Computed values

amorphous InGaZnO4, O atom (bonded to 3 In and 1 Zn; 2.54 Å from the defect) at an O vacancy holding two H (charge 0; as one H on metal and a hydroxyl; the missing O was bonded to 3 In; nearest metals In at 2.0 Å, In at 2.1 Å, In at 2.3 Å, Zn at 3.0 Å and Zn at 3.2 Å) by LAK on r²SCAN geometries (remark: such values missed their lab check; a learned potential made the glass; it may ionize in a larger cell; includes a lasting rearrangement of the glass) -> ¹⁷O quadrupole coupling constant (C_Q) 1.84 MHz